First-principles data

| formula | system | functional | remark | mean energy change of the reaction on going from zero to this coverage [eV] |
|---|---|---|---|---|
| restructured a-Si3N4 with NH2 and NH groups after substituting Cl for 0.9 NH2 groups per nm² | reaction NH2(surface) + 1/2 Cl2(g) → Cl(surface) + 1/2 N2(g) + H2(g), 1.16 nm² cell | rev-vdW-DF2//r2SCAN+rVV10 | not checked against measurements; its edge-sharing tetrahedra may be unusually reactive; one patch of a glass that a learned potential made | -0.59 |
| Cu(100) surface carrying 1.0 adsorbed hydrogen atoms per nm², with no termination before adsorption | reaction H(g) → H(surface), 1.01 nm² cell | RPBE//r2SCAN+rVV10 | r2SCAN+rVV10 missed its lab check | -2.24 |
| (2×1)-reconstructed Si(100) with one Cl on every dimer atom after Cl→F exchange of 3.4 per nm² | reaction Cl(surface) + 1/2 F2(g) → F(surface) + 1/2 Cl2(g), 1.18 nm² cell | HSE06//r2SCAN+rVV10 | r2SCAN+rVV10 missed its lab check on metals | -2.13 |
| rearranged configuration of clean monoclinic HfO2(001) after Cl-for-O substitution (2.8 O nm⁻², 2 Cl per O) | reaction O(surface) + Cl2(g) → 2 Cl(surface) + 1/2 O2(g), 1.05 nm² cell | HSE06//r2SCAN+rVV10 | not checked against measurements; a rebuilt layer, which a real surface needn't reach | -0.98 |